According to r²SCAN, Hf3Ag5 (P4/mmm) has a reflectance (450 nm) of 61 %, a reflectance (550 nm) of 70 %, a reflectance (633 nm) of 63 % and a reflectance (650 nm) of 63 %. According to r²SCAN, YCoCuGe2 (I-4m2) has a unscreened plasma energy of free electrons of 4.45 eV, a least unscreened plasma energy over polarisations of 4.25 eV, a lowest plasmon of 16.22 eV, a plasmonic quality −ε1/ε2 at 633 nm of 0.05, a sunlight absorbed by an opaque piece of 47 % and a daylight through a 10 nm film of 31 %.